Calculated properties

According to r²SCAN with spin-orbit coupling, CsAs4O6I (space group P6/mmm) has an electronic band gap E_g at the r²SCAN+SOC level of 2.97 eV.